crystal & system & method & remark & thermochemical threshold energy at 0 K [eV] \\
\hline
F⁺ fragment ion production via e⁻ + ZrF4(NH3) → ZrF3(NH3) + F⁺ + 2e⁻ in the gas phase & - & B2GP-PLYP-D3(BJ)//ωB97X-D3(BJ) & not checked against measurements & 24.15 \\
polar dissociation of an isolated TiH2Cl2 molecule to TiHCl2⁺ and H⁻ by electron impact & - & B2GP-PLYP-D3(BJ)//ωB97X-D3(BJ) & not checked against measurements; a ground state's spin is unsure & 10.27 \\
polar dissociation of an isolated In(SiCl3)Cl2 molecule to In(SiCl3)Cl⁺ and Cl⁻ by electron impact & - & ωB97M-V//ωB97X-D3(BJ) & not checked against measurements & 7.30 \\
gas-phase ion-pair formation e⁻ + AlCl(SMe) → AlCl⁺ + SMe⁻ + e⁻ & - & r²SCAN-D4//ωB97X-D3(BJ) & not checked against measurements & 9.31 \\
gas-phase dissociative ionization e⁻ + Hf(NMe2) → Hf⁺ + NMe2 + 2 e⁻ & - & ωB97M-V//ωB97X-D3(BJ) & not checked against measurements; spin-contaminated; an atom's spin-orbit lowering may be too small & 10.33 \\
H⁺ fragment ion production via e⁻ + ScH2(NH2) → ScH(NH2) + H⁺ + 2e⁻ in the gas phase & - & B2GP-PLYP-D3(BJ)//ωB97X-D3(BJ) & not checked against measurements & 16.65 \\
the gas-phase dissociative electron attachment e⁻ + LaI3 → LaI2⁻ + I & - & B2GP-PLYP-D3(BJ)//ωB97X-D3(BJ) & not checked against measurements & 2.36 \\
gas-phase dissociative electron attachment e⁻ + InMe2Cl → InMeCl + CH3⁻ & - & B2GP-PLYP-D3(BJ)//ωB97X-D3(BJ) & not checked against measurements & 2.64 \\
the gas-phase dissociative ionization e⁻ + SnMe2(vinyl) → SnMe(vinyl)⁺ + CH3 + 2 e⁻ & - & ωB97M-V//ωB97X-D3(BJ) & not checked against measurements & 9.29 \\
dissociative electron capture by gaseous VCl3(SH) to give VCl2(SH)⁻ and atomic chlorine & - & ωB97M-V//ωB97X-D3(BJ) & not checked against measurements; unsure, as CCSD(T) disagrees & 0.18 \\
gas-phase dissociative electron attachment e⁻ + Co(CO)(NO)(NCMe) → Co(CO)(NCMe) + NO⁻ & NCMe: acetonitrile & B2GP-PLYP-D3(BJ)//ωB97X-D3(BJ) & not checked against measurements; the double hybrid and the other functionals disagree; spin-contaminated & 0.65 \\
polar dissociation of an isolated PCl2 molecule to PCl⁺ and Cl⁻ by electron impact & - & B2GP-PLYP-D3(BJ)//ωB97X-D3(BJ) & not checked against measurements & 8.88 \\
gas-phase dissociative electron attachment e⁻ + TiCpH → TiH + Cp⁻ & - & B2GP-PLYP-D3(BJ)//ωB97X-D3(BJ) & not checked against measurements & 2.66 \\
HCl(g) + e⁻ → Cl(g) + H⁻(g) & - & CCSD(T)//ωB97X-D3(BJ) & not checked against measurements & 3.64 \\
gas-phase ion-pair formation e⁻ + SiMe2(NHMe) → SiMe(NHMe)⁺ + CH3⁻ + e⁻ & - & ωB97M-V//ωB97X-D3(BJ) & not checked against measurements & 9.63 \\
the gas-phase dissociative ionization e⁻ + ZrH2F → ZrH2 + F⁺ + 2 e⁻ & - & PBE0-D3(BJ)//ωB97X-D3(BJ) & not checked against measurements & 24.17 \\